{"formula": "a-InGaZnO₄ functionalized with OH at 6.9 groups/nm²", "case": "N atom (in C2H7GaNO; bonded to 2 C and Ga, and to Ga of the surface) of the adsorbed product of the step O-Ga(NMe2)2* + H2O → O-Ga(NMe2)(OH)* + HNMe2 (earlier: Ga(NMe2)3 monomer binds at O-H and loses NMe2 as HNMe2), surface coverage 0.86 nm⁻²", "xc": "r²SCAN on r²SCAN+rVV10 geometries", "remark": "one small patch, and a learned potential made the glass; the surface is metastable, as it has a lower form; the product may have lower forms", "ground-state Bader charge of N [e]": -1.25, "net Bader charge of the core-ionized nitrogen atom, core-hole charge included [e]": -1.20, "Bader electron gain ΔN of the adsorbate in response to core ionization (overestimates the transferred charge)": 0.29}
{"formula": "bare AlN(10-10)", "case": "surface N atom (bonded to 3 Al, and to Si of the adsorbate; 0.1 Å above the adsorbate-free surface's top heavy atom) beside the adsorbed product of the step SiH3(NiPr2) → SiH3* + NiPr2*, coverage 1.08 per nm²", "xc": "r²SCAN on r²SCAN+rVV10 geometries", "remark": "the product may have lower forms", "ground-state Bader charge of N [e]": -2.38, "net Bader charge of the core-ionized nitrogen atom, core-hole charge included [e]": -1.77}
{"formula": "amorphous Al2O3 between TiN(001) electrodes with 5.2 more O per nm²", "case": "N atom (bonded to 5 Ti at 2.07 to 2.20 Å; 3.1 Å from the defect's centre; in the electrode's outer plane) at N on O's site (1.9 Å into the amorphous Al2O3 from the electrode's outer plane) in a stack", "xc": "r2SCAN", "remark": "one small model of the interface; the stack has a lower, rebuilt form", "ground-state Bader charge of N [e]": -1.70}
{"formula": "wurtzite GaN", "sg": "P63mc", "case": "Ca on Ga's site next to a vacancy of N, charge +2, atom: N with 3 Ga at 1.90 Å and 1 Ca at 2.22 Å, 2.2 Å from the defect", "xc": "r2SCAN", "remark": "the vacancy's electrons may be shared out unevenly", "ground-state Bader charge of N [e]": -1.65, "Δq_Bader(N) relative to the pristine bulk [e]": -0.04}
{"formula": "hexagonal BN", "case": "N–Al complex (N(B)–Al(B)), using measured cell parameters, net charge 0", "xc": "r2SCAN", "Bader partial charge q on one nitrogen atom lying 0.8 Å from the defect center [e]": -1.46, "Bader partial charge q on one nitrogen atom lying 1.4 Å from the defect center [e]": 0.01, "Bader partial charge q on one nitrogen atom lying 1.9 Å from the defect center [e]": -1.50, "Bader partial charge q on one nitrogen atom lying 2.1 Å from the defect center [e]": -2.25, "average Bader charge of 2 B atoms 2.2 Å from the defect center [e]": 2.21, "Bader partial charge q on one nitrogen atom lying 2.6 Å from the defect center [e]": -1.50}
{"formula": "TiN(111) with a full NH adlayer extending the nitrogen sublattice", "case": "N atom (in F2HN, which has no bond to the surface; bonded to H and 2 F; donating an H bond to N) of reacted NF3 (split into F2HN (with H from the slab, with no bond to the surface) and F (on Ti)), surface coverage 1.08 nm⁻²", "xc": "r²SCAN on r²SCAN+rVV10 geometries", "remark": "an idealized termination; other products may be lower; a charge-transfer final state, so the main line may lie higher", "net Bader charge of the core-ionized nitrogen atom, core-hole charge included [e]": -0.15, "Bader electron gain ΔN of the adsorbate in response to core ionization (overestimates the transferred charge)": 0.88}
{"formula": "a-Ta₂O₅ functionalized with OH at 4.7 groups/nm²", "case": "N atom (in C9H24N3Zr; bonded to 2 C and Zr; N-C 1.45 Å, N-Zr 2.03 Å; one of 2 alike) of the adsorbed product of the step O-H* + Zr(NEtMe)4 → O-Zr(NEtMe)3* + HNEtMe, surface coverage 0.79 nm⁻²", "xc": "r²SCAN on r²SCAN+rVV10 geometries", "remark": "one small patch, and a learned potential made the glass; the surface is metastable, as it has a lower form; the product may have lower forms", "ground-state Bader charge of N [e]": -1.29, "net Bader charge of the core-ionized nitrogen atom, core-hole charge included [e]": -1.20, "Bader electron gain ΔN of the adsorbate in response to core ionization (overestimates the transferred charge)": 0.12}
{"formula": "hydroxylated (1̄11) surface of monoclinic HfO₂ with 2.3 terminal and 2.3 bridging OH groups per nm²", "case": "N atom (bonded to 2 C and W, and to Hf of the surface; one of 2 alike) of intact adsorbed W(NtBu)2(NMe2)2, surface coverage 0.57 nm⁻²", "xc": "r²SCAN on r²SCAN+rVV10 geometries", "remark": "at best metastable, as a reacted form is lower", "ground-state Bader charge of N [e]": -1.29, "net Bader charge of the core-ionized nitrogen atom, core-hole charge included [e]": -1.21, "Bader electron gain ΔN of the adsorbate in response to core ionization (overestimates the transferred charge)": 0.19, "spread of initial-state N 1s binding-energy shifts over like sites (maximum minus minimum) [eV]": 0.19}
{"formula": "hydroxylated α-Al₂O₃(0001) termination with 15.3 μ-OH/nm²", "case": "N atom (bonded to 2 C and Al; accepting an H bond from O; one of 3 alike) of intact adsorbed Al(NMe2)3, surface coverage 0.73 nm⁻²", "xc": "r²SCAN on r²SCAN+rVV10 geometries", "ground-state Bader charge of N [e]": -1.46, "net Bader charge of the core-ionized nitrogen atom, core-hole charge included [e]": -1.29, "Bader electron gain ΔN of the adsorbate in response to core ionization (overestimates the transferred charge)": 0.13, "spread of initial-state N 1s binding-energy shifts over like sites (maximum minus minimum) [eV]": 0.50}
{"formula": "β-Si₃N₄ (0001) facet functionalized with OH at 6.0/nm² and NH at 6.0/nm²", "case": "N atom (in C11H24N3Zr; bonded to 2 C and Zr; N-C 1.45 Å, N-Zr 2.11 Å) of reacted ZrCp(NMe2)3 (turned into C11H24N3Zr (with H from the slab, on O)), surface coverage 0.67 nm⁻²", "xc": "r²SCAN on r²SCAN+rVV10 geometries", "remark": "the surface is metastable, as it has a lower form; other products may be lower", "ground-state Bader charge of N [e]": -1.27, "net Bader charge of the core-ionized nitrogen atom, core-hole charge included [e]": -1.20, "Bader electron gain ΔN of the adsorbate in response to core ionization (overestimates the transferred charge)": 0.09}
{"formula": "clean W(110)", "case": "N atom (bonded to 2 N, and to W of the surface) of intact adsorbed benzotriazole, surface coverage 0.88 nm⁻²", "xc": "r²SCAN on r²SCAN+rVV10 geometries", "ground-state Bader charge of N [e]": -0.40, "net Bader charge of the core-ionized nitrogen atom, core-hole charge included [e]": -0.51, "Bader electron gain ΔN of the adsorbate in response to core ionization (overestimates the transferred charge)": 0.82}
{"formula": "IrO2", "sg": "P42/mnm", "case": "N trapped at a vacancy of O, N next to 3 Ir and 1 O", "xc": "r2SCAN", "Bader charge on N [e]": -0.73, "QTAIM atomic basin volume of N [Å3]": 9.7}
{"formula": "Si₀.₅Ge₀.₅(100)-(2×1) slab whose dimer atoms each carry one Cl", "case": "N atom (bonded to 2 C and Hf; one of 3 alike) of intact adsorbed Hf(NMe2)4, surface coverage 0.82 nm⁻²", "xc": "r²SCAN on r²SCAN+rVV10 geometries", "remark": "one random arrangement of the alloy; at best metastable, as a reacted form is lower", "ground-state Bader charge of N [e]": -1.31, "net Bader charge of the core-ionized nitrogen atom, core-hole charge included [e]": -1.20, "Bader electron gain ΔN of the adsorbate in response to core ionization (overestimates the transferred charge)": 0.13, "spread of initial-state N 1s binding-energy shifts over like sites (maximum minus minimum) [eV]": 0.08}
{"formula": "TiSi₂(001) (Strukturbericht C54, clean surface)", "case": "N atom (bonded to 2 C and Hf; one of 2 alike) of intact adsorbed Hf(NEtMe)4, surface coverage 0.64 nm⁻²", "xc": "r²SCAN on r²SCAN+rVV10 geometries", "remark": "the thin slab distorts; the surface is metastable, as it has a lower form", "ground-state Bader charge of N [e]": -1.26, "spread of initial-state N 1s binding-energy shifts over like sites (maximum minus minimum) [eV]": 0.25}
{"formula": "2H-MoS2", "sg": "P63/mmc", "case": "N on S's site next to W on Mo's site, 2H polytype, at the measured lattice, charge -1, atom: N with 1 W at 2.01 Å and 2 Mo at 2.03 Å, part of the defect", "xc": "r2SCAN", "ground-state Bader charge of N [e]": -1.16}